First-principles data

Calculations on ScMg6Zn6 [Immm] with DFT-r2SCAN yield a C11 of 125 GPa, a C12 of 41.2 GPa, a C13 of 27.0 GPa, a C22 of 129 GPa, a C23 of 20.3 GPa and a C33 of 133 GPa. With DFT-HSE06, we obtain for YTeO$_4$F [C2/m] a calculated electronic band gap of 4.83 eV. Calculations on TiV2O6 [C2/m] with DFT-HSE06 yield a highest V on-site moment magnitude within atom-centered spheres of 0.72 Bohr magnetons. Calculations on C$_{15}$H$_{12}$MoN$_2$O$_6$ [P$\bar{1}$] with r2SCAN + spin-orbit coupling yield a hole-band spin splitting of 0.00 meV, a k-linear spin-splitting coefficient of the valence band of 0.00 eV Å, a SOC-induced conduction-band spin splitting of 0.00 meV and a CB spin-splitting coefficient α of 0.00 eV Å. With DFT-r2SCAN, we obtain for tetragonal Ruddlesden-Popper Sr3Hf2O7 [I4/mmm] a conduction-band effective mass parallel to the ab plane of 0.36 m0 and a c-axis electron effective mass of 27 m0. Calculations on C$_{12}$H$_{12}$CdN$_{10}$O$_2$ [P2$_1$/c] with r2SCAN+rVV10 yield a hole density-of-states effective mass of 5.1 m0, a valence-band effective DOS at 300 K of 2.9e+20 cm⁻³ and an energy offset between the first and second valence bands of 0.03 eV. With r2SCAN+U, we obtain for Na$_5$CoO$_4$ [Pbca] an E(VB) − E(VB−1) in the spin channel of the valence-band maximum of 0.00 eV. With r2SCAN + spin-orbit coupling, we obtain for Y4Si3S12 [R3c] a hole-band spin splitting of 1 meV and a SOC-induced conduction-band spin splitting of 0.00 meV. Calculations on Pd$_2$Pt$_5$Si$_3$ [Cmc2$_1$] with DFT-r2SCAN yield a calculated electronic band gap of 0.00 eV. Calculations on ScNi$_2$Al$_4$ [Pnma] with DFT-r2SCAN yield an unscreened free-electron (Drude) plasma energy of 4.29 eV, a smallest principal value of unscreened ħω_p of 2.20 eV, an energy of the lowest plasmon mode of 16.66 eV, an α$_s$ (opaque sample) of 40 %, a daylight transmission at 10 nm thickness of 28 % and a hyperbolic spectral bandwidth Δ(ħω) of 0.00 eV. Calculations on Ba$_2$PtAuZn [P2$_1$/m] with DFT-r2SCAN yield a calculated electronic band gap of 0.00 eV. Calculations on Y$_8$SiBi$_5$ [I$\bar{4}$] with r2SCAN+rVV10 yield a d$_{NN}$(Y–Si) of 2.91 Å and a d$_{NN}$(Y–Bi) of 3.09 Å.